Simulation summary

- SnGe2Br6 (C2/m): LDA calculated band gap Eg 1.66 eV
- Sc2GaAlN4 (I-4), +1.5% uniaxial strain along [110]: r²SCAN calculated band gap Eg 3.20 eV
- CoMnVS4 (Cm), spins up-up-down: HSE06 calculated band gap Eg 0.00 eV
- BiO6OsSr2 (R-3): r²SCAN calculated band gap Eg 0.71 eV
- C6H2Cl2O4 (P2_1/c), at 6 GPa: HSE06+D3(BJ) calculated band gap Eg 1.71 eV
- AlCo2Fe2 (R-3m): r²SCAN calculated band gap Eg 0.00 eV
- ordered SnSe0.75Te0.25 (Cmmm), -2.4% biaxial strain in the (010) plane: vdW-DF-cx calculated band gap Eg 0.00 eV
- WNi3 (P63/mmc), +3.6% biaxial strain in the (11-20) plane: rSCAN calculated band gap Eg 0.00 eV